Computed values

At the RPBE level, a regular Si-Si bond near the interface of SiO2 on relaxed Si0.5Ge0.5(001) (0.7 Å into the Si0.5Ge0.5 from interface 2, total charge 0, reaction: Si-Si + HF → Si-F + H-Si) (remark: one path at one site in one model; not checked against measurements) shows an activation energy of the forward reaction of 1.39 eV, an Ea,rev of 1.48 eV and a reaction energy, ΔE of -0.09 eV.